Task: estimate the PBEsol result for Cu5In [C2/m, no. 12] ((001) in-plane biaxial strain of +3%).
Answer: atomic volume 13.3 Å3/atom

Task: estimate the r²SCAN result for In3AlAs3Bi [R3m].
Answer: atomic volume 29.3 Å3/atom